Calculated properties

Calculations on interfacial Zn in the Mo(110)/Ti-TiN(111) coincidence interface (Ti-terminated TiN) (one impurity atom per 0.98 nm², near-coincidence match of 14:13 surface cells, in-plane rotation 0.8°, misfit accommodated by straining TiN 0.2% and -2.7%) with r²SCAN (remark: not checked against measurements; an idealized interface, with no sites tried inside the TiN) yield a free-surface segregation energy from a substitutional site in bulk Mo (negative if bound) (solute on the Mo fracture surface) of -1.01 eV.

With r2SCAN+rVV10, we obtain for P at the Mo(110)/bilayer graphene coincidence interface (solute density one per 1.12 nm², 16:22 coincidence cell, 6.2° rotation, graphene strained by -0.1% and -2.6%) (remark: not checked against measurements; an idealized interface, with no sites tried inside the graphene) a free-surface segregation energy from a substitutional site in bulk Mo (negative if bound) (solute on the Mo fracture surface) of -2.49 eV.

With r²SCAN, we obtain for Re at the Mo(110)/Ti(0001) coincidence interface (areal solute density 1/1.05 nm⁻², commensurate 15:14 surface cells, θ = 0.4°, ε(Ti) = 1.4%, -0.6%) (remark: not checked against measurements; an idealized interface, with no sites tried inside the Ti; the partner has distorted; a lower, rearranged form isn't counted; may depend strongly on the coverage; the host has moments that may be an artifact) a free-surface segregation energy from a substitutional site in bulk Mo (negative if bound) (solute on the Mo fracture surface) of -0.01 eV.

Calculations on As in bcc Mo at the Σ = 3 symmetric tilt boundary, GB plane (111), rotation axis [1-10] (areal solute density 1/0.69 nm⁻²) with r²SCAN (remark: not checked against measurements) yield a free-surface segregation energy from a substitutional site in bulk Mo (negative if bound) (solute left where the cleavage finds it) of -1.54 eV.

With r²SCAN, we obtain for Ga at the Mo(110)/Ru(0001) coincidence interface (areal solute density 1/1.05 nm⁻², commensurate 15:16 surface cells, θ = 24.7°, ε(Ru) = 3%, 0.9%) (remark: not checked against measurements; an idealized interface, with no sites tried inside the Ru) a free-surface segregation energy from a substitutional site in bulk Mo (negative if bound) (solute on the Mo fracture surface) of -1.24 eV.